Calculated properties

An O atom (bonded to 1 In, 1 Ga and 2 Zn at 1.95 to 2.37 Å) in amorphous InGaZnO₄ generated with a cooling rate of 270 K/ps (sample 4, generated by quenching, no defect introduced) was studied in r²SCAN (remark: such values missed their lab check; a learned potential made the glass), where its ¹⁷O C_Q equals -2.68 MHz and its η (EFG) equals 0.86.